First-principles data

crystal; symmetry; case; method; remark; result
TiNi3Ge2; P63/mmc; Sn substituting for Ge, 1 in 12; HSE12; -; mean density of states in a window of roughly ±0.4 eV centred on E_F 0.421 states/eV per atom
Pt2In3; P-3m1; -; r2SCAN+SOC; -; mean density of states in a window of roughly ±0.4 eV centred on E_F 0.229 states/eV per atom
Mn2HfWO8; Cmmm; -; PBEsol; not the ground state; "VRH shear modulus G 75.80 GPa; Hill Young's modulus E_H 194.7 GPa; maximum atom-resolved spin moment 3.300 μ_B; Poisson's ratio (Hill) 0.284; longitudinal acoustic velocity (polycrystalline average) 5.839 km s⁻¹; speed of sound (shear waves, polycrystal) 3.206 km s⁻¹"
Rb4K2Fe2O5; Cm; Sr substituting for K, 1 in 4; HLE16; doubtful: the moment doesn't fit the electron count, so bands are partly filled on this k-mesh; "net spin magnetization integrated over the cell 7.181 μ_B; maximum atom-resolved spin moment 3.404 μ_B"
Mg2AuGaSe4; I-42m; (100) surface, 5.9 Å film; r2SCAN; -; CBM depth below vacuum 4.22 eV
GaAl6BN8; F-43m; neutral Ga self-interstitial, 32-atom supercell; r2SCAN; -; "calculated widest band gap in the vicinity of the Fermi level 2.403 eV; calculated E_LUMO − E_HOMO 0.000 eV"
BaSr2Zn; P4mm; neutral Zn vacancy, 32-atom cell; r2SCAN+SOC; -; mean density of states in a window of roughly ±0.4 eV centred on E_F 1.046 states/eV per atom
Mg3CoF8; C2/m; -; r2SCAN; -; "a-axis length 9.236 Å; unit cell dimension b 6.139 Å; lattice constant c 4.631 Å; density ρ 3.590 g cm⁻³; mean nearest-neighbor separation 1.978 Å; cell angle beta (conventional cell) 90.03 °"
Y2HfP3; I4/mmm; (110) surface, 13.6 Å film; r2SCAN; -; "mean nearest-neighbor separation 2.665 Å; distance between the top and bottom atomic planes of the slab 11.36 Å; shortest interatomic distance 2.498 Å"
gallium(II) oxide(001) surface; P4_12_12; 6.7 Å thick; PBEsol; -; calculated energy band gap 0.00 eV
MgCu2SnTe4; P-42m; neutral Sn vacancy, 32-atom supercell; optB88-vdW; -; mean density of states in a window of roughly ±0.4 eV centred on E_F 0.528 states/eV per atom
La3Cu2Zn(110) surface; P4/mmm; 5.1 Å thick; vdW-DF3-opt2; doubtful; mean density of states in a window of roughly ±0.2 eV centred on E_F 1.462 states/eV per atom
Ca2Pd4Ga3Sb; P-4m2; -; rev-vdW-DF2; -; mean density of states in a window of roughly ±0.4 eV centred on E_F 0.469 states/eV per atom
α-cobalt metal; P6_3/mmc; Ir on a lattice site, 1-in-36 replacement; r2SCAN; -; "mean density of states in a window of roughly ±0.4 eV centred on E_F 0.832 states/eV per atom; spin polarization near the Fermi level -66.47 %; net spin magnetization integrated over the cell 60.98 μ_B; maximum atom-resolved spin moment 1.838 μ_B"
Cd3STe2; Imm2; (100) surface, 11.1 Å film; SCAN; -; CBM depth below vacuum 4.03 eV
Ga5AlAs5Sb; Pm; neutral interstitial F atom, pure-element reservoirs, 24-atom supercell; PBEsol+D3; doubtful: it includes the strain energy of another functional's geometry; defect formation enthalpy ΔH_f -2.56 eV
Tl6SI4; P4/mnc; neutral I vacancy, pure-element reservoirs, 44-atom supercell; HSE06; doubtful: it includes the strain energy of another functional's geometry; defect formation enthalpy ΔH_f 2.78 eV
SrLa2S2F4(100) surface; I4/mmm; 6.0 Å thick; HISS; -; ionisation energy 5.27 eV
Cs2CaZn2SeS3; Cm; -; r2SCAN; -; bulk modulus B_0 31 GPa
Sc5Si3; P6_3/mcm; Hf replacing Sc (8-fold site), 1-in-30 replacement; r2SCAN; -; "a-axis length 7.883 Å; lattice constant c 5.828 Å; average of the 8 shortest interatomic distances from the doping site 2.833 Å; ΔV_atom/V_atom -0.209 %"
ordered CdS0.4Te0.6; Imm2; -; r2SCAN0; -; "calculated widest band gap in the vicinity of the Fermi level 2.080 eV; calculated E_LUMO − E_HOMO 2.080 eV"
PtPdTe3Se; -; neutral Te vacancy (site 1 of 3) in a sheet, 24-atom cell; r2SCAN; doubtful; electron work function 5.47 eV
Y2NiZn(110) surface; Fm-3m; 4.8 Å thick; HSE06; doubtful: it includes the strain energy of another functional's geometry; surface energy per unit area 1.00 J m-2
LaCu3P2; C2/m; -; SOGGA; -; mean density of states in a window of roughly ±0.4 eV centred on E_F 0.253 states/eV per atom